DFT results

NiAl in Pm-3m, dissolved In, rich limits set by the pure elements or spontaneous vacancies, ignoring other compounds
functional: PBEsol on r²SCAN geometries
remark: the same calculation in r2SCAN missed its lab check; this route is in doubt
equilibrium activation energy of diffusion by Ni vacancies, from its most stable site (Ni-rich): 6.37 eV
equilibrium activation energy of diffusion by Al vacancies, from its most stable site (Ni-rich): 2.68 eV
equilibrium activation energy of diffusion by Ni vacancies, from its most stable site (Al-rich): 3.01 eV
equilibrium activation energy of diffusion by Al vacancies, from its most stable site (Al-rich): 3.80 eV

NiSi (nickel monosilicide) in Pnma, Ti solute, chemical-potential range limited by precipitation of the pure elements or by vacancies forming spontaneously, without other compounds as competing phases
functional: RPBE on r²SCAN geometries
remark: the same calculation in r2SCAN missed its lab check; this route is in doubt
equilibrium activation energy of diffusion by Ni vacancies, from its most stable site (Ni-rich): 5.18 eV
equilibrium activation energy of diffusion by Ni vacancies, from its most stable site (Si-rich): 2.70 eV